DFT results

Formula; Case; Theory; Remark; net spin within the atom's Voronoi cell [electrons]; d-orbital spin population in the atom's PAW sphere [electrons]
ferroelectric orthorhombic hafnium oxide; point defect W(Hf), charge -3, spin 1/2, about C1 symmetry, nucleus: Hf with 7 O at 2.06 to 2.20 Å, 3.48 Å from the atom with the most spin; DFT-HSE06; the electron may be partly the host's own; 0.003; 0.002